DFT results

YPdZn in P-62m by r²SCAN -> plasma energy ħω_p 3.8 eV, r.m.s. band velocity at the Fermi level 0.38 ×10⁶ m/s, Fermi-level density of states g(E<sub>F</sub>) summed over spin 0.75 per eV per atom, λ 0.68, transport electron-phonon coupling constant 0.72, median phonon energy weighted by α_tr²F(ω)/ω 12 meV
Sc2O in I41/amd by r²SCAN -> plasma energy ħω_p 2.6 eV, r.m.s. band velocity at the Fermi level 0.33 ×10⁶ m/s, Allen–Dynes logarithmically averaged phonon energy 27 meV, root-mean-square phonon energy ħω_2 weighted by electron–phonon coupling 33 meV, EPC constant λ × second moment of the phonon energy ⟨ω²⟩ 290 meV², phonon energy ħω where cumulative λ(ω) reaches λ/2 26 meV